First-principles data

| formula | case | functional | remark | quadrupole coupling C_Q of ¹⁷O [MHz] | field-gradient asymmetry η |
|---|---|---|---|---|---|
| amorphous InGaZnO₄ with a low mass density of 4.75 g cm⁻³ | O atom (bonded to 2 In, 1 Ga and 1 Zn at 1.89 to 2.19 Å), melt-quench model no. 3, without defects | r²SCAN | such values missed their lab check; a learned potential made the glass | -2.96 | 0.56 |